tetragonal TiTa₂O₆(001) surface (P4₂/mnm), top layer a half-occupied layer of TiO₂, then TaO₂ by DFT (r2SCAN) -> vacuum work function 3.83 eV
tetragonal Ta₄NiP(001) surface (P4/mcc), top layer a half-occupied layer of NiP, then 4 Ta by DFT (r2SCAN) -> vacuum work function 4.43 eV
Zr5GaSn3 (P63/mcm), (0001) surface, ending in Zr (out of Zr2Ga) over Zr3Sn3 by DFT (r2SCAN) -> vacuum work function 3.33 eV
rock-salt TaC (Fm-3m), (100) surface, ending in TaC over TaC by DFT (r2SCAN) -> vacuum work function 3.59 eV; vs experiment: TaC (Fm-3m): work function 3.8 eV
tetragonal GdCo₂Si₂(101) surface (I4/mmm), top layer Si, then Co by DFT (r2SCAN) -> vacuum work function 4.93 eV
orthorhombic CaNiGa₄(010) surface (Cmcm), top layer a half-occupied layer of Ga, then Ga by DFT (r2SCAN) -> vacuum work function 4.18 eV
tetragonal U₂Co₂In(110) surface (P4/mbm), top layer 2 In, then U by DFT (r2SCAN) -> vacuum work function 4.05 eV
hexagonal Ca₃Rh₄Al₁₂(101̄1) surface (P6₃/mmc), top layer Al, then 2 Ca by DFT (r2SCAN) -> vacuum work function 3.24 eV
orthorhombic Zr₈Co₂IrCu(001) surface (C222), top layer 2 Zr, then Zr by DFT (r2SCAN) -> vacuum work function 3.42 eV
Hf3TiSb2 (Immm), (001) surface, ending in Hf over Sb by DFT (r2SCAN) -> vacuum work function 3.29 eV
B33 HfNi(021) surface (Cmcm), top layer Hf, then Hf by DFT (r2SCAN) -> vacuum work function 3.91 eV
tetragonal Sr₂Pt₄Ga₃Al(001) surface (P4̄m2), top layer Sr, then Pt by DFT (r2SCAN) -> vacuum work function 2.05 eV
cubic ErNi₄Au(100) surface (F4̄3m), top layer a half-occupied layer of Au, then 2 Ni by DFT (r2SCAN) -> vacuum work function 4.70 eV
hexagonal Hf₆NiSb₂(0001) surface (P6̄2m), top layer Hf₃Sb₂, then Hf₃Ni by DFT (r2SCAN) -> vacuum work function 3.99 eV
monoclinic Ti₂Mo₂C₃(100) surface (C2/m), top layer C, then TiMo by DFT (r2SCAN) -> vacuum work function 5.83 eV
hexagonal HfPdGa(112̄2) surface (P6̄2c), top layer a half-occupied layer of Pd, then Pd and Ga by DFT (r2SCAN) -> vacuum work function 4.33 eV
tetragonal BaSr₃Bi₂O(107) surface (I4mm), top layer Bi, then Ba, Sr, O (out of SrO) and Sr by r²SCAN+rVV10 -> vacuum work function 2.80 eV
orthorhombic La₃Ga₂Sn₃(111) surface (Cmcm), top layer La, then La and Ga by DFT (r2SCAN) -> vacuum work function 2.87 eV
tetragonal TiAl₃(118) surface (I4/mmm), top layer TiAl₃, then TiAl₃ by DFT (r2SCAN) -> vacuum work function 4.28 eV
hexagonal Ca₂NiAl₃(101̄1) surface (P6₃/mmc), top layer a half-occupied layer of Ni, then Al by DFT (r2SCAN) -> vacuum work function 3.02 eV
TiNb4In (Cmmm), (010) surface, ending in TiIn over Nb by DFT (r2SCAN) -> vacuum work function 4.38 eV
NbCuGa2 (P4/mmm), (001) surface, ending in 2 Ga over NbCu by DFT (r2SCAN) -> vacuum work function 4.75 eV
Bi3TeS2 (P-3m1), (0001) surface, ending in S over Bi by r²SCAN+rVV10 -> vacuum work function 5.24 eV
tetragonal YCo₂Ge₂(101) surface (I4/mmm), top layer Y, then Co by DFT (r2SCAN) -> vacuum work function 2.68 eV